Simulation summary

cesium chloride (CsCl2) (I4/mmm, #139) / r2SCAN+rVV10 / occupation n_5p per Cs atom 6.0 / Cs 5p-band center vs. VBM (occupied states) -6.17 eV / occupation n_3p per Cl atom 5.4 / Cl 3p-band center vs. VBM (occupied states) -1.43 eV
lithium strontium plutonium chloride (Li2SrPuCl8) (P-1, #2) / r2SCAN+U / occupation n_6d per Pu atom 2.2 / occupation n_5f per Pu atom 4.8 / Pu 5f-band center vs. VBM (occupied states) -1.76 eV / occupation n_3p per Cl atom 5.5 / Cl 3p-band center vs. VBM (occupied states) -1.37 eV
K2MnBr4Cl2 (I4/mmm, #139) / r2SCAN+U+rVV10 / occupation n_3p per Cl atom 5.5 / Cl 3p-band center vs. VBM (occupied states) -2.26 eV
Pd7Cu2 intermetallic (P-31m, #162) / r²SCAN / occupation n_4d per Pd atom 9.3 / centre of gravity of the occupied Pd 4d states with respect to the Fermi energy -2.57 eV / occupation n_3d per Cu atom 9.8 / centre of gravity of the occupied Cu 3d states with respect to the Fermi energy -1.91 eV
In14GaBi intermetallic (P4/mmm, #123) / r²SCAN / occupation n_4p per Ga atom 1.7 / centre of gravity of the occupied Ga 4p states with respect to the Fermi energy -3.35 eV / occupation n_6s per Bi atom 1.8 / centre of gravity of the occupied Bi 6s states with respect to the Fermi energy -10.61 eV / occupation n_6p per Bi atom 3.0 / centre of gravity of the occupied Bi 6p states with respect to the Fermi energy -2.98 eV
C12H16O7 (P-1, #2) / r2SCAN+rVV10 / occupation n_2p per C atom 2.6 / C 2p-band center vs. VBM (occupied states) -5.15 eV / occupation n_1s per H atom 0.7 / H 1s-band center vs. VBM (occupied states) -4.94 eV / occupation n_2p per O atom 4.4 / O 2p-band center vs. VBM (occupied states) -3.93 eV
NiSnAs (Pmn21) / r²SCAN / occupation n_4s per As atom 1.7 / centre of gravity of the occupied As 4s states with respect to the Fermi energy -11.04 eV / occupation n_4p per As atom 3.6 / centre of gravity of the occupied As 4p states with respect to the Fermi energy -3.39 eV
Y6ZnIn5 intermetallic (Cmmm, #65) / r²SCAN / occupation n_4d per Y atom 2.2 / centre of gravity of the occupied Y 4d states with respect to the Fermi energy -1.95 eV / occupation n_3d per Zn atom 10 / centre of gravity of the occupied Zn 3d states with respect to the Fermi energy -7.30 eV / occupation n_5s per In atom 1.2 / centre of gravity of the occupied In 5s states with respect to the Fermi energy -5.93 eV
strontium iron ruthenium oxide (Sr8Fe2Ru2O13) (C2/m, #12) / r2SCAN+U / occupation n_3d per Fe atom 5.7 / Fe 3d-band center vs. VBM (occupied states) -6.68 eV / occupation n_4d per Ru atom 6.6 / Ru 4d-band center vs. VBM (occupied states) -2.43 eV / occupation n_2p per O atom 5.2 / O 2p-band center vs. VBM (occupied states) -3.62 eV
Ag2ZrTeO6 (Fm-3m, #225) / r²SCAN / occupation n_5p per Te atom 1.2 / Te 5p-band center vs. VBM (occupied states) -6.00 eV / occupation n_2p per O atom 5.0 / O 2p-band center vs. VBM (occupied states) -2.74 eV
FeNi12Zn3 intermetallic (P4/mmm, #123) / r²SCAN / occupation n_3d per Fe atom 6.6 / centre of gravity of the occupied Fe 3d states with respect to the Fermi energy -3.54 eV / occupation n_3d per Ni atom 8.9 / centre of gravity of the occupied Ni 3d states with respect to the Fermi energy -1.99 eV / occupation n_3d per Zn atom 10 / centre of gravity of the occupied Zn 3d states with respect to the Fermi energy -7.27 eV
lead lanthanum fluoride (Pb2LaF11) (Ibam, #72) / r²SCAN / occupation n_4f per La atom 0.2 / La 4f-band center vs. VBM (occupied states) -1.46 eV / occupation n_2p per F atom 5.5 / F 2p-band center vs. VBM (occupied states) -1.38 eV
Rb2GaTe3O12 (R-3m, #166) / r²SCAN / occupation n_4p per Rb atom 6.0 / centre of gravity of the occupied Rb 4p states with respect to the Fermi energy -8.36 eV / occupation n_4s per Ga atom 0.5 / centre of gravity of the occupied Ga 4s states with respect to the Fermi energy -6.23 eV / occupation n_4p per Ga atom 0.8 / centre of gravity of the occupied Ga 4p states with respect to the Fermi energy -4.17 eV
platinum bismuth selenide (Pt3Bi2Se2) (I213, #199) / r²SCAN / occupation n_4p per Se atom 4.4 / centre of gravity of the occupied Se 4p states with respect to the Fermi energy -4.03 eV
PrBiCu2O2S2 (P4mm, #99) / r²SCAN / occupation n_5d per Pr atom 1.4 / Pr 5d-band center vs. VBM (occupied states) -4.16 eV / occupation n_6s per Bi atom 1.8 / Bi 6s-band center vs. VBM (occupied states) -9.80 eV / occupation n_6p per Bi atom 1.4 / Bi 6p-band center vs. VBM (occupied states) -5.03 eV
Fe8Co2Ga intermetallic (C2/m, #12) / r²SCAN / occupation n_4p per Ga atom 2.8 / centre of gravity of the occupied Ga 4p states with respect to the Fermi energy -4.05 eV
Ca2CrRhO6 (P21/c) / r2SCAN+U / occupation n_3d per Cr atom 4.0 / centre of gravity of the occupied Cr 3d states with respect to the Fermi energy -3.12 eV / occupation n_4d per Rh atom 6.9 / centre of gravity of the occupied Rh 4d states with respect to the Fermi energy -3.95 eV / occupation n_2p per O atom 5.0 / centre of gravity of the occupied O 2p states with respect to the Fermi energy -3.36 eV
strontium calcium antimonide (Sr2Ca3Sb3) (P63/mcm, #193) / r2SCAN+rVV10 / occupation n_5s per Sb atom 1.8 / centre of gravity of the occupied Sb 5s states with respect to the Fermi energy -9.47 eV / occupation n_5p per Sb atom 4.9 / centre of gravity of the occupied Sb 5p states with respect to the Fermi energy -2.61 eV
SrCaAgAu (F-43m) / r²SCAN / occupation n_4d per Ag atom 9.9 / centre of gravity of the occupied Ag 4d states with respect to the Fermi energy -5.10 eV / occupation n_5d per Au atom 9.9 / centre of gravity of the occupied Au 5d states with respect to the Fermi energy -4.57 eV
SmMgPd (P-62m) / r²SCAN / occupation n_5d per Sm atom 2.3 / centre of gravity of the occupied Sm 5d states with respect to the Fermi energy -2.00 eV / occupation n_4d per Pd atom 9.4 / centre of gravity of the occupied Pd 4d states with respect to the Fermi energy -3.42 eV
LaNi2Cu intermetallic (R-3m, #166) / r²SCAN / occupation n_3d per Cu atom 9.7 / centre of gravity of the occupied Cu 3d states with respect to the Fermi energy -3.11 eV
Yb4(AsO2)2(AsO3)(AsO4) (P1, #1) / r²SCAN / occupation n_4p per As atom 1.8 / centre of gravity of the occupied As 4p states with respect to the Fermi energy -5.19 eV / occupation n_2p per O atom 4.9 / centre of gravity of the occupied O 2p states with respect to the Fermi energy -4.96 eV
FrICl6 (R-3m, #166) / r2SCAN+rVV10 / occupation n_5p per I atom 3.3 / occupation n_3p per Cl atom 5.4 / Cl 3p-band center vs. VBM (occupied states) -1.50 eV
LaRh3Zn2 intermetallic (P6/mmm, #191) / r²SCAN / occupation n_5d per La atom 2.2 / centre of gravity of the occupied La 5d states with respect to the Fermi energy -2.65 eV / occupation n_4f per La atom 0.2 / centre of gravity of the occupied La 4f states with respect to the Fermi energy -1.62 eV / occupation n_4d per Rh atom 8.5 / centre of gravity of the occupied Rh 4d states with respect to the Fermi energy -2.06 eV